First-principles data

Task: estimate the DFT (r2SCAN) result for an α-In2Se3-type monolayer of GaInTe3 (Te-Ga-Te-In-Te from the bottom) (ref. polar phase with the 4-coordinated metal on the bottom, AbCaB stacking with both metals 6-coordinated and the central anion centred, polar-phase lattice constant) (remark: not checked against measurements; the gap closes away from the polar form, so it's sensitive to the k-mesh).
Answer: energy relative to the polar phase 589.33 meV per 5-atom cell

Q: What does ωB97M-V//r²SCAN+rVV10 give for the reaction Co* + N2H4(g) → Co(N2H4)* at a top Co atom (originally bonded to 5 Cl) on CoCl2 (10-14) (lateral cell area of 1.49 nm²) (remark: not checked against measurements)?
A: The reaction energy of the ligand uptake step is -1.20 eV.

Q: What does DFT (r2SCAN) give for a Ga atom (bonded to 4 O; 3.26 Å from the defect) at an O vacancy (charge 0; the missing O was bonded to 1 In and 2 Ga; nearest metals Ga at 1.6 Å, Ga at 1.6 Å, In at 2.9 Å, Ga at 3.1 Å and Zn at 3.1 Å) in a-In–Ga–Zn–O with cation ratio In:Ga:Zn = 1:2:1 (remark: not checked against measurements; a learned potential made the glass; with the core hole its sign may differ)?
A: The Ga 1s binding energy shift in the initial-state approximation, relative to the Ga mean in the pristine film is 0.62 eV and the defect-induced initial-state shift in the Ga 1s binding energy of the same atom is 0.01 eV.

Task: estimate the r²SCAN on r²SCAN+rVV10 geometries result for an F atom (bonded to W; F-W 1.95 Å; one of 2 alike) of intact adsorbed WF6 on bare GaN(10-10) (coverage 1.01 per nm²) (remark: partly dissociated, with a bond stretched by over 18%; less sure, as electrons probably drifted into a level that the hole pulls down).
Answer: atoms-in-molecules (AIM) charge on F with the core vacancy present and its charge counted -0.01 e and Bader electron gain ΔN of the adsorbate in response to core ionization (overestimates the transferred charge) 0.26

Task: estimate the TASK result for N replacing O, plus added H, near the interface of an amorphous Al2O3 layer on amorphous In3GaZn2O8 (within non-crystalline In3GaZn2O8, 2.4 Å from interface no. 1) (remark: one site in one model; one charge is only metastable; the glass itself may hold the carrier; the passivant doesn't stay bonded at the defect; the same calculation in HSE06 missed its lab check).
Answer: +1/0 trap level above the valence band edge of amorphous In3GaZn2O8 -0.35 eV

Q: What does rev-vdW-DF2 give for monolayer GaSe-type InTe on a polar monolayer of α-In2Se3-type Ga2Se3 (√3×√3 on 2×2 cells, rotated by 30°, the polar layer strained to fit, the polar layer's dipole away from GaSe-type InTe, which lies on its sixfold side) (remark: not checked against measurements)?
A: The valence band offset (GaSe-type InTe's edge minus the polar layer's) is 0.359 eV and the valence band edge of GaSe-type InTe relative to the vacuum below the polar layer is -4.569 eV.

Task: estimate the r²SCAN+rVV10 result for antipolar orthorhombic (Pbca) ZrO2 with Ti on 12.5% of the cation sites (clamped to the polar phase's (111) plane at 0% biaxial strain, in its own lowest orientation, one quasi-random Zr28Ti4O64 cell) (remark: not checked against measurements).
Answer: shortest axis of the pseudocubic unit cell 4.995 angstrom, length of the middle pseudocubic axis 5.053 angstrom and pseudocubic long-axis length 5.239 angstrom

Q: What does hybrid DFT (HSE06) give for the Be-As pair (Be(C)–As(C)) in cubic diamond (carbon) (charge 0, spin 1/2, about C3v symmetry, nucleus: Be with 3 C at 1.62 Å and 1 As at 1.89 Å, part of the defect, 1.89 Å from the atom with the most spin)?
A: The isotropic part of the beryllium-9 hyperfine coupling tensor is -52.4 MHz, the ⁹Be dipolar HFC constant A_dip (A∥ = A_iso + 2A_dip) is -1.47 MHz, the ⁹Be quadrupole coupling constant is 2.20 MHz, the EFG asymmetry parameter η is 0.00, the integrated spin magnetization in the atom's Voronoi volume is 0.127 electrons and the s-orbital spin population in the atom's PAW sphere is 0.033 electrons.